According to PBE, an atomically thin sheet of Mo$_{3}$Se$_{5}$S (in-plane strain: +1.5%, biaxial) has an elastic strain energy of 5.437 meV atom⁻¹ and an avg. in-plane σ$_{2D}$ (tension > 0) of 1.955 N/m.
At the PET-MAD-S 1.6 (machine-learned potential) level, GaIn$_{2}$N$_{3}$ (space group Cm) (biaxial ε$_{∥}$ = -0.5%, (010) plane) shows an average volume per atom of 14.0 Å^3/atom.